## Ga2GeTe (space group I-42d)
evGW0 results
calculated energy band gap: 1.14 eV

## Ba2Pd2Sn (space group Immm), (112) surface
r2SCAN+rVV10 results
vacuum work function: 2.90 eV

## Au<sub>6</sub>Zn<sub>8</sub>Sn (space group R-3, rhombohedral)
DFT-r2SCAN results
bulk modulus B<sub>0</sub>: 104 GPa

## YAuAl (space group Pnma, orthorhombic)
DFT-r2SCAN results
atomic volume: 20.7 Å³/atom